Simulation summary

Calculations on CoH(PF3)4* dissociation to Co(PF3)4* and H* on the Co/Si-terminated CoSi(100) surface at a preadsorbed Cl coverage of 6.4 nm⁻² (1.56 nm² cell) with rev-vdW-DF2 yield a Co–H distance in the transition state, breaking bond of 2.46 Å, an abs(ν_imag) at the TS, rigid slab of 9 cm⁻¹, a net QTAIM charge on the adsorbate in the transition state of -0.44 e and a ZPE correction to E_a,fwd of -0.04 eV.